crystal; space group; functional; remark; formation energy from the elements [eV per atom]
Cl6CsPSn2; P4/mmm; PBEsol; -; -0.63
PbS3SeSn3; Imma; PBEsol; -; -0.48
Au7Nb; Im-3m; r2SCAN; -; 0.19
C3HfTa2; P2/m; LAK; doubtful: it includes the strain energy of another functional's geometry; -0.83
CoPt2Si4Ti; Pm; PBE; -; -0.55
Cd2GeMgO4; P3m1; PBE; -; -1.32
Cu5Pt3; P2/m; PBE; -; -0.12
In2N5Sc3; C2/m; PET-OMAD-S (machine-learned potential); -; -1.16